First-principles data

Compound, Symmetry, Method, Share of the lattice thermal conductivity that is tunnelling between modes at 300 K by the Boltzmann equation in r2SCAN [%], Ratio of the best direction's lattice thermal conductivity to the worst's at 300 K by the Boltzmann equation in r2SCAN, Lattice thermal conductivity in its worst direction at 300 K by the Boltzmann equation in r2SCAN [W/(m K)], "Mean width of the phonons, as a share of their frequency, in r2SCAN at 300 K [%]", Mean lattice thermal conductivity at 300 K by the Boltzmann equation in r2SCAN [W/(m K)]
LaMg2NbN4, Pmn21, Boltzmann equation in r2SCAN, 2.35, 2.14, 5.58, 1.2, 8.65